Calculated properties

| Compound | Space group | System | Method | Remark | Result |
|---|---|---|---|---|---|
| gaseous Cu(C15H21N2)2 (C15H21N2 has SMILES CN=C(C=C(C)[N-]CC(C)C)c1ccccc1) | - | from the crystal with space group C2/c, 2 formula units per primitive cell | r2SCAN on an unrelaxed geometry taken from a crystal | - | energy of the S = 3/2 state relative to the S = 1/2 state 219 kJ/mol |
| gas-phase dissociative ionization e⁻ + EtCOOH → C2H5 + HOCO⁺ + 2 e⁻ | - | parent molecule: propionic acid | PBE0-D3(BJ)//ωB97X-D3(BJ) | - | thermochemical threshold energy at 0 K 11.99 eV |
| amorphous Al2O3 with 7.2 OH/nm² | - | reaction PH3 → PH2* + H*, 1.11 nm² cell | HSE06-D3(BJ)//r2SCAN+rVV10 | r2SCAN+rVV10 missed its lab check on barriers; includes a surface proton's move; one patch of a glass that a learned potential made; the slab has a lower form | activation barrier (from the adsorbed state) 2.44 eV |
| ordered Hf0.5Zr0.5O2 | Pc, monoclinic | V_Hf-V_O, polar orthorhombic phase, Hf and Zr in alternate (001) planes, charge -1, spin 1/2, on the O site with 2 Hf and 1 Zr at a mean 2.11 Å, about C1 symmetry, nucleus: Zr with 7 O at 2.04 to 2.29 Å, 2.1 Å from the atom with the most spin | DFT-HSE06 | this charge is never the stable one; the isotropic part lacks core polarization | axial ⁹¹Zr hyperfine coupling b (A∥ = a + 2b) -0.43 MHz |
| a stack of MoS2, WS2 and WS2 (bottom to top) in AbA CaC BcB stacking | - | sites lettered from the bottom, anions in capitals, strained to a common lattice | HSE06 on r2SCAN+rVV10 geometries | not checked against measurements | share of the conduction band minimum on layer 2 from the bottom 0.00 %; share of the conduction band minimum on layer 3 from the bottom 0.00 % |
| gas-phase dissociative ionization e⁻ + AlCpMe2 → AlCpMe + CH3⁺ + 2 e⁻ | - | - | CCSD(T)//ωB97X-D3(BJ) | not checked against measurements | thermochemical threshold energy at 0 K 13.10 eV |
| Ni/Si-terminated NiSi(111) with one Ni atom 0.3 Å below the surface replaced by Hf | - | axes b < a < c, Hf relaxes off the site | BEEF-vdW on rescaled rev-vdW-DF2 geometries | the same calculation in rev-vdW-DF2 missed its lab check on pure metals; reference state: metastable, as a structure with a displaced host atom lies lower | segregation energy (from the like site 4.0 Å deep, negative if this site is favored) -1.55 eV |
| CO2 adsorbed on a free monolayer of h-BN | - | coverage 0.74 per nm², intact | r2SCAN+rVV10 | - | deformation energy of the surface 0.00 eV; deformation energy of the adsorbate 0.00 eV; interaction energy of the deformed adsorbate and surface -0.18 eV; nonlocal dispersion term of the adsorption energy -0.11 eV; zero-point energy change on adsorption 0.01 eV; highest harmonic wavenumber of the adsorbate 2404 cm-1 |
| amorphous InGaZnO4 with 6.9 OH groups/nm² | - | surface In atom (bonded to 4 O, and to F of the adsorbate; 1.4 Å below the adsorbate-free surface's top heavy atom) beside intact adsorbed SiF4, coverage 0.86 per nm² | r2SCAN ΔSCF on r2SCAN+rVV10 geometries | its lab check passed, but had no case like this; one small patch, and a learned potential made the glass; the surface is metastable, as it has a lower form; its calibration, in a metal, may not carry over; a bond of the surface opens | core-level In 3d5/2 binding energy (from the vacuum level of the adsorbate-free surface, calibrated to one measured line) 450.09 eV |
| the gas-phase dissociative ionization e⁻ + Pt(CO)2(NCMe) → Pt(CO)(NCMe)⁺ + CO + 2 e⁻ | - | NCMe: acetonitrile | ωB97M-V//ωB97X-D3(BJ) | not checked against measurements; far from the other functionals | thermochemical threshold energy at 0 K 8.12 eV |
| Pca2₁ HfO2 with 6.25% Dy on cation sites, compensated by vacancies on 1.56% of O sites | - | stress-free, one quasi-random Hf30Dy2O63 cell, uniform polarization reversal with oxygen crossing the cation planes, through Pbcm | r2SCAN+rVV10 | this method missed its lab check; real films switch at far lower fields | intrinsic coercive field from the path's steepest slope (forward) 18.6 MV/cm; intrinsic coercive field from the path's steepest slope (backward) 17.9 MV/cm |
| amorphous Si3N4, surface groups: 4.3 NH2/nm² + 4.3 NH/nm² | - | methoxytrimethylsilane adsorbed, 1.16 nm² cell | r2SCAN+rVV10 | not checked against measurements; one patch of a glass that a learned potential made; the slab has a lower form | molecular adsorption energy (negative if bound) -0.72 eV |
| perovskite modification of BaTiO3 | - | (111) film at 0% biaxial strain, space group R3m, pseudocubic axes a ≤ b ≤ c | DFT (LDA) | not checked against measurements; functionals give different space groups | lattice constant a 3.943 Å; lattice constant b 3.950 Å; lattice constant c 3.950 Å; volume per formula unit 61.52 Å³; mean bond angle at the anions that join octahedra 174.2 degrees; largest deviation of a cell angle from 90° 0.1 degrees |
| amorphous HfO2 with 6.7 OH/nm² | - | (cyclopentadienyl)tris(dimethylamido)hafnium adsorbed on a full inhibitor layer of isopropanol (bound by iPrOH + OH* → C3H7O* + H2O; 5.0 per nm²), less one molecule per cell,, 1.19 nm² cell | transition-state theory on ωB97M-V//r2SCAN+rVV10 | not checked against measurements; one patch of a glass that a learned potential made; with estimated vibrations | log10 of the rate constant of molecular desorption in s⁻¹ (150 °C) 10.8; log10 of the rate constant of molecular desorption in s⁻¹ (250 °C) 12.4 |
| NbAl3 intermetallic | I4/mmm, tetragonal | interstitial H diffusion, no tunneling, direction unspecified | r2SCAN + harmonic transition-state theory | not checked against measurements | ratio of deuterium's diffusivity to hydrogen's (100 °C) 0.90; ratio of deuterium's diffusivity to hydrogen's (400 °C) 0.78; ratio of deuterium's diffusivity to hydrogen's (800 °C) 0.74 |
| monoclinic HfO2(001) sandwiched between Ti3AlC(001) electrodes | - | O atom (bonded to 3 Hf at 2.04 to 2.21 Å; 3.1 Å from the defect's centre; 4.3 Å into the monoclinic HfO2(001) from the electrode's outer plane) at Al on Hf's site (2.8 Å into the monoclinic HfO2(001) from the electrode's outer plane) in a stack | LAK ΔSCF on r2SCAN geometries | atoms' shifts narrowly missed their lab check; one small model of the interface; the stack's own moments are left out; the shift's zero is unsure by a few tenths of an eV | core-level O 1s binding-energy shift (relative to the mean line 3 to 5.5 Å from the metal in the monoclinic HfO2(001) without the defect) -0.43 eV |